Cd2Hg2ZnSe5 (I-4m2, No. 119), (100) slab, 6.4 Å thin film; HISS; VBM depth below vacuum: 6.01 eV
BaCuAs (P2_13, No. 198), (001) slab, 6.6 Å thin film; HSE06 hybrid DFT; VBM depth below vacuum: 3.07 eV
SnSi3C2Ge2 (P3m1, No. 156), (11-20) slab, 3.6 Å thin film; DFT (PBEsol); VBM depth below vacuum: 5.00 eV
MgZn2Se3 (I-4m2, No. 119), (100) slab, 10.1 Å thin film; HSE03; VBM depth below vacuum: 6.35 eV
Ga5AlN3As3 (P31m, No. 157), (10-10) slab, 5.3 Å thin film; r2SCAN meta-GGA; VBM depth below vacuum: 5.29 eV
Pb2Sn2S3Se (P4mm, No. 99), (110) slab, 14.7 Å thin film; SCAN; VBM depth below vacuum: 4.16 eV
InAl2NAs2, slab model of the (11-20) surface, around 8 Å in thickness, indices relative to the ordered structure's axes, outermost As exchanged for P; TASK; VBM depth below vacuum: 5.62 eV
Mg2Zn3SSe4 (R3m, No. 160), (11-20) slab, 8.0 Å thin film; HSE06 hybrid DFT; VBM depth below vacuum: 6.57 eV
MgTe (R-3m), sheet, 4 layers; PBEsol+D3(BJ); VBM depth below vacuum: 5.68 eV
SrAgBiSe3 (P2_1/m, No. 11), (010) slab, 8.4 Å thin film; rev-vdW-DF2; VBM depth below vacuum: 5.33 eV
CuBiS2 (Fdd2, No. 43), (100) slab, 3.8 Å thin film; r2SCAN meta-GGA; VBM depth below vacuum: 4.36 eV
In2AlAs3 (Imm2, No. 44), (010) slab, 18.9 Å thin film; r2SCAN meta-GGA; VBM depth below vacuum: 5.19 eV